Computed values

monolayer ZrSe3 on VTe2 by r2SCAN+rVV10 with HSE06 band edges (remark: this method failed a lab check: a barrier's change between two contacts, against spectra) → Schottky barrier height for electrons 0.389 eV, Schottky barrier height for holes 0.835 eV
Nb2B3 (010) on a MgB4 (101) substrate by r2SCAN+rVV10 → shortest nearest-neighbor distance across the interface 1.83 Å, interface dipole (ID) 1.54 eV
CeO2 (110) with a GdScO3 (100) overlayer by r2SCAN+rVV10 with HSE06 band edges (remark: 4f levels left out) → valence band step from CeO2 to GdScO3 -0.64 eV, conduction band step from CeO2 to GdScO3 2.16 eV
Ga in place of Si at the interface of Sc3Si5(11-20) on Si(001), 1.12×10¹⁴ per cm² by DFT (r2SCAN) (remark: a lone dopant may differ; an idealized interface; this method failed its lab check) → energy change on moving the impurity from the main interface site to the Si site in the bulk of Sc3Si5 0.11 eV
Pd(001) on Bi2O3(−101) (bismite structure) by r2SCAN+rVV10 with HSE06 band edges → Schottky barrier height for electrons 1.84 eV
LaxBi1−xScO3 (x = 0.5)/PbSnO3, strained to La0.5Bi0.5ScO3 (001) by a dielectric-dependent hybrid + spin-orbit coupling (remark: this method failed a lab check: barrier for electrons) → conduction band step from La0.5Bi0.5ScO3 to PbSnO3 -0.936 eV
NiGe (001) on a NiSi3P4 (100) substrate by r2SCAN+rVV10 (remark: this method failed a lab check: work of separation) → interfacial work of separation 2.01 J m⁻²
Im-3m Cs(100) on P6/mmm TiB2(10-12) by r2SCAN+rVV10 → interfacial work of separation 1.27 J m⁻², shortest nearest-neighbor distance across the interface 3.11 Å, ΔΦ (Cs relative to TiB2) -3.09 eV